{"formula": "BaAl2Br8", "sg": "P2/c", "xc": "r2SCAN+rVV10", "conduction-band effective mass [m₀]": 0.49}
{"formula": "Na3Tl3CaCl8", "sg": "R-3m", "xc": "r2SCAN+rVV10", "conduction-band effective mass [m₀]": 0.62}
{"formula": "cubic ZrS₂", "sg": "Fd3̄m, No. 227", "xc": "r2SCAN meta-GGA", "conduction-band effective mass [m₀]": 0.38}
{"formula": "trigonal Ba₃SrMo₂O₉", "sg": "P3̄m1, No. 164", "xc": "r2SCAN+U", "conduction-band effective mass [m₀]": 1.30}
{"formula": "monoclinic TlVBr₄", "sg": "C2/m, No. 12", "xc": "r2SCAN+U+rVV10", "conduction-band effective mass [m₀]": 2.40}
{"formula": "hexagonal KPbP", "sg": "P6₃mc, No. 186", "xc": "r2SCAN+rVV10", "conduction-band effective mass [m₀]": 0.18}
{"formula": "cubic Cs₂TlYbF₆", "sg": "Fm3̄m, No. 225", "xc": "r2SCAN meta-GGA", "conduction-band effective mass [m₀]": 41.00}
{"formula": "orthorhombic SrZn(CN₂)₂", "sg": "Cmcm, No. 63", "xc": "r2SCAN meta-GGA", "conduction-band effective mass [m₀]": 1.00}
{"formula": "monoclinic Ca₂AuP", "sg": "P2₁/m, No. 11", "xc": "r2SCAN meta-GGA", "conduction-band effective mass [m₀]": 0.32}
{"formula": "rhombohedral Hf₃N₄", "sg": "R3̄m, No. 166", "xc": "r2SCAN meta-GGA", "conduction-band effective mass [m₀]": 0.64}
{"formula": "monoclinic Cs₄HBrCl₂", "sg": "P2/m, No. 10", "xc": "r2SCAN+rVV10", "conduction-band effective mass [m₀]": 0.74}
{"formula": "tetragonal Cs₄K₂CuSi₂O₈", "sg": "P4₂/mnm, No. 136", "xc": "r2SCAN meta-GGA", "conduction-band effective mass [m₀]": 40.00}